Computed values

* KRhTe₂ in P-3m1, (10-10) surface, 14.1 Å slab: PET-OMAD-S (machine-learned potential) surface formation energy 0.44 J/m^2
* Ag3CuIn4Te8 in P-4, Zr substituting for In (site 2 of 3), 1 in 8: DFT (r2SCAN) lattice constant a 6.419 Å, unit cell dimension c 12.89 Å, doped-site bond distance d_avg, averaged over the 4 nearest neighbours 2.812 Å, relative change in mean atomic volume 0.266 %
* YScIn₂N₄ in C2/m, neutral Cu interstitial (Cuᵢ), calculated in a cell of 32 atoms: DFT-PBEsol calculated maximum gap around the Fermi energy 0.807 eV, calculated electronic gap between occupied and empty levels 0.000 eV
* Pt2GeSi in Pmma, (100) surface, 4.9 Å film: DFT-PBEsol calculated E_gap 0.00 eV
* Ta₂Pd in P4/nmm, (100) surface, 8.2 Å slab: EAM (force field) surface formation energy 2.12 J/m^2
* antiperovskite Y₃AlC, Hg replacing Al (Hg(Al)), 1-in-8 replacement: DFT-PBEsol (remark: doubtful) total magnetic moment per cell 0.440 μ_B, maximum site-projected spin moment 0.060 μ_B
* Ca2Au2PSb in P3m1, (11-20) surface, 8.9 Å film: hybrid DFT (HSE06) (remark: doubtful: it includes the strain energy of another functional's geometry) surface formation energy 0.63 J/m^2
* PdAuIn in R-3m, (11-20) surface, 6.6 Å slab: rev-vdW-DF2 (remark: doubtful: it includes the strain energy of another functional's geometry) surface formation energy 0.93 J/m^2
* MnCoFe3Ni3 in I4mm: MACE-MPA-0 (machine-learned potential) incompressibility 149 GPa
* TiNi₇ in Fm-3m, Mn replacing Ti (Mn(Ti)), 1-in-4 replacement: r2SCAN+rVV10 density of electronic states g(E) within roughly 0.4 eV on either side of the Fermi level 0.969 states/eV per atom, spin polarisation of the electronic states near the Fermi level -62.28 %, total magnetic moment per cell 17.6 μ_B, maximum site-projected spin moment 3.730 μ_B
* double perovskite Cs₂NaBiF₆, neutral H interstitial (Hᵢ), relative to the pure elements, supercell of 30 atoms: DFT-PBEsol energy of formation 2.05 eV
* Fr2PdBr6 in Fm-3m: DFT-PBEsol electron effective mass m* 0.59 m₀
* Rh₃Al in I4/mmm, Hg replacing Al (Hg(Al)), 1-in-8 replacement: optPBE-vdW (remark: doubtful: it includes the strain energy of another functional's geometry) substitution energy 2.83 eV
* HfPdCu, (110) surface slab, film thickness ~7 Å: DFT (r2SCAN) workfunction 4.33 eV
* TiRuFeGe in F-43m: TASK hole effective mass (harmonic mean over directions) 0.210 m₀
* Sr2Bi2O2Te3 in C2/m, neutral Te-on-Bi antisite, 27-atom cell: hybrid DFT (HSE06) calculated maximum gap around the Fermi energy 0.691 eV, calculated electronic gap between occupied and empty levels 0.000 eV
* CaMgAuIn in C2/m: DFT-PBEsol incompressibility 55 GPa
* Ca₆GaAu₇ in P1, dopants on mutually distant sites: r2SCAN-L density of electronic states g(E) within roughly 0.4 eV on either side of the Fermi level 0.482 states/eV per atom
* YNiSi in I4₁md, Cu replacing Ni (Cu(Ni)), 1-in-10 replacement: AM05 (remark: doubtful: it includes the strain energy of another functional's geometry) substitution energy 0.47 eV
* Zr₂NbIn, (110) surface slab, thickness ~12 Å, Al replacing the outermost In atoms: DFT-PBEsol density of electronic states g(E) within roughly 0.2 eV on either side of the Fermi level 1.181 states/eV per atom
* Pt2SnBi in P-6m2, (11-20) surface, 10.6 Å film: DFT-PBEsol surface formation energy 0.92 J/m^2
* ordered Mg₀.₈₇₅Zn₀.₁₂₅O in Cm, neutral Mg vacancy (V(Mg)) (site 6 of 7), calculated in a cell of 32 atoms: hybrid DFT (HSE06) calculated maximum gap around the Fermi energy 2.443 eV, calculated electronic gap between occupied and empty levels 1.393 eV, total magnetic moment per cell 2 μ_B, maximum site-projected spin moment 0.627 μ_B
* Ba₆Ni₅O₁₅ in R32, Ge replacing Ni (Ge(Ni)) (site 3 of 3), 1-in-5 replacement: hybrid DFT (HSE06) calculated maximum gap around the Fermi energy 2.611 eV, calculated electronic gap between occupied and empty levels 2.611 eV, total magnetic moment per cell 2 μ_B, maximum site-projected spin moment 1.698 μ_B
* YAlSi in P-62m, (10-10) surface, 12.1 Å slab: DFT (r2SCAN) workfunction 3.05 eV
* CaHfNi₂ in P4/mmm: optPBE-vdW C33 138.4 GPa, C44 28.47 GPa, isotropic Poisson ratio (VRH) 0.296
* Cs₅HBr₄ in Fmmm, S replacing Br (S(Br)) (site 2 of 2), 1-in-12 replacement: DD-r2SCANH (remark: doubtful) total magnetic moment per cell 1 μ_B
* KInS in Cmcm: rVV10 calculated electronic gap between occupied and empty levels 0.000 eV
* MgAlGaO₄ in Cm: EV93 mean high-frequency relative permittivity 3.306, isotropically averaged refractive index n(λ → ∞) 1.818
* Ca₂MnBr₆ in C2/m, 2D slab, 1L: DFT (LDA) electron affinity 4.48 eV
* VW₅Mo₆ in Immm: hybrid DFT (HSE06) density of electronic states g(E) within roughly 0.4 eV on either side of the Fermi level 0.373 states/eV per atom
* AgCu₂Al₂ in P4/mbm, neutral Cu vacancy (V(Cu)), relative to the pure elements, supercell of 40 atoms: r2SCAN+D4 energy of formation 0.42 eV
* WInO₄ in P2₁/c, (010) surface, 7.2 Å slab: PET-OMat-S (machine-learned potential) surface formation energy 1.18 J/m^2